First-principles data

W(110) (clean surface), reaction [CH3O3S]* + HfCl4 → Cl* + [CH3O3S]HfCl3* at a full inhibitor layer of methanesulfonic acid (bound by MeSO3H → CH3SO3* + ½ H2; 6.1 per nm²), 1.48 nm² cell, gas at 10 Pa | transition-state theory on rev-vdW-DF2//r2SCAN+rVV10 (remark: not checked against measurements; a product has no bond to the surface, and might desorb; with estimated vibrations) | lg(r_net / s⁻¹) per site, competing pathways excluded, T = 150 °C -23.5 | lg(r_net / s⁻¹) per site, competing pathways excluded, T = 250 °C -19.3 | lg(r_net / s⁻¹) per site, competing pathways excluded, T = 350 °C -16.4
amorphous Al2O3 with 7.2 OH per 100 Å² of surface, reaction W(CO)6 → W(CO)5* + CO, 1.11 nm² cell, gas at 10 Pa | transition-state theory on HSE06-D3(BJ)//r2SCAN+rVV10 (remark: r2SCAN+rVV10 missed its lab check on sticking probabilities; includes a surface proton's move; one patch of a glass that a learned potential made; other bonds change too; the slab has a lower form) | lg(r_net / s⁻¹) per site, competing pathways excluded, T = 150 °C -7.0 | lg(r_net / s⁻¹) per site, competing pathways excluded, T = 250 °C -5.8 | lg(r_net / s⁻¹) per site, competing pathways excluded, T = 350 °C -4.9 | lg(r_net / s⁻¹) per site, competing pathways excluded, T = 450 °C -4.3
bare Ru(0001), reaction Ru(tmm)(CO)3 → Ru(tmm)(CO)2* + CO* (Ru(tmm)(CO)3 = tricarbonyl(trimethylenemethane)ruthenium) at a full inhibitor layer of isopropanol (bound by iPrOH → C3H7O* + ½ H2; 3.8 per nm²), 1.57 nm² cell, gas at 10 Pa | transition-state theory on optB88-vdW//r2SCAN+rVV10 (remark: not checked against measurements; from a constrained structure, not a true saddle; the inhibitors move aside, over an unknown barrier; the rate leaves out the wait in a deeper state, so may be far too fast; the top may be a constrained point on the way into the layer; with estimated vibrations) | lg(r_net / s⁻¹) per site, competing pathways excluded, T = 150 °C -11.1 | lg(r_net / s⁻¹) per site, competing pathways excluded, T = 250 °C -9.2 | lg(r_net / s⁻¹) per site, competing pathways excluded, T = 350 °C -7.8
amorphous SiO2 with 4.1 OH per 100 Å² of surface, reaction Ru(tmm)(CO)3 → Ru(tmm)(CO)2* + CO (Ru(tmm)(CO)3 = tricarbonyl(trimethylenemethane)ruthenium) at a full inhibitor layer of 2,2,6,6-tetramethyl-3,5-heptanedione (enol) (bound by Hthd + OH* → C11H19O2* + H2O; 1.4 per nm²), less one molecule per cell,, 1.45 nm² cell, gas at 10 Pa | transition-state theory on ωB97M-V//r2SCAN+rVV10 (remark: not checked against measurements; from a constrained structure, not a true saddle; one patch of a glass that a learned potential made; the constraint may raise the top; the slab has a lower form; with estimated vibrations) | lg(r_net / s⁻¹) per site, competing pathways excluded, T = 150 °C -18.4 | lg(r_net / s⁻¹) per site, competing pathways excluded, T = 250 °C -15.2 | lg(r_net / s⁻¹) per site, competing pathways excluded, T = 350 °C -13.0
amorphous HfO2 with 6.7 OH per 100 Å² of surface, reaction HfCp2Me2 → Hf(C5H5)2Me* + Me* (HfCp2Me2 = bis(cyclopentadienyl)dimethylhafnium), 1.19 nm² cell, gas at 10 Pa | transition-state theory on r2SCAN+rVV10 (remark: this method missed its lab check on sticking probabilities; a lower path may exist; one patch of a glass that a learned potential made; the product can fall back, so it assumes a further step that takes 1 s; with estimated vibrations) | lg(r_net / s⁻¹) per site, competing pathways excluded, T = 150 °C -4.5 | lg(r_net / s⁻¹) per site, competing pathways excluded, T = 250 °C -6.1 | lg(r_net / s⁻¹) per site, competing pathways excluded, T = 350 °C -7.6 | lg(r_net / s⁻¹) per site, competing pathways excluded, T = 450 °C -8.7
amorphous Si3N4 with surface densities of 4.3 NH2 and 4.3 NH per nm², reaction N-H* + Hf(NO3)4 → N-Hf(NO3)3* + HNO3 at a full inhibitor layer of acetic acid (bound by AcOH + NH2* → C2H3O2* + NH3; 4.3 per nm²), less one molecule per cell,, 1.16 nm² cell, gas at 10 Pa | transition-state theory on ωB97M-V//r2SCAN+rVV10 (remark: not checked against measurements; its edge-sharing tetrahedra may be unusually reactive; one patch of a glass that a learned potential made; the slab has a lower form; with estimated vibrations) | lg(r_net / s⁻¹) per site, competing pathways excluded, T = 150 °C -3.9 | lg(r_net / s⁻¹) per site, competing pathways excluded, T = 250 °C -1.8 | lg(r_net / s⁻¹) per site, competing pathways excluded, T = 350 °C -2.0
clean TiN (100) facet, reaction [C5H4N]* + Ru(PhEt)(Et-chd) → [C5H4N]Ru(PhEt)* + Et-chd (Ru(PhEt)(Et-chd) = (1-ethyl-1,4-cyclohexadiene)(ethylbenzene)ruthenium) at a full inhibitor layer of pyridine (bound by pyridine → C5H4N* + ½ H2; 4.5 per nm²), less one molecule per cell,, 1.78 nm² cell, gas at 10 Pa | transition-state theory on optB88-vdW//r2SCAN+rVV10 (remark: not checked against measurements; from a constrained structure, not a true saddle; its electronic state is in doubt; the final products' energy is unknown; with estimated vibrations) | lg(r_net / s⁻¹) per site, competing pathways excluded, T = 150 °C -54.0 | lg(r_net / s⁻¹) per site, competing pathways excluded, T = 250 °C -43.9 | lg(r_net / s⁻¹) per site, competing pathways excluded, T = 350 °C -37.1
bare Mo(110), reaction C5H14NSi* + H2O → SiMe3(NMe2) + OH* at a full inhibitor layer of (dimethylamino)trimethylsilane (bound by SiMe3(NMe2) → SiC5H14N* + ½ H2; 2.0 per nm²), 1.54 nm² cell, gas at 10 Pa | transition-state theory on optB88-vdW//r2SCAN+rVV10 (remark: r2SCAN+rVV10 missed its lab check on layers' densities and losses; includes a rearrangement of the surface; the loss may only thin the layer) | lg(r_net / s⁻¹) per site, competing pathways excluded, T = 150 °C 0.3 | lg(r_net / s⁻¹) per site, competing pathways excluded, T = 250 °C 0.5 | lg(r_net / s⁻¹) per site, competing pathways excluded, T = 350 °C 0.7 | lg(r_net / s⁻¹) per site, competing pathways excluded, T = 450 °C 0.9